1. K18Ni10Sn11O40 (potassium nickel tin oxide) in P1: r²SCAN+U average volume per atom 13.4 Å^3/atom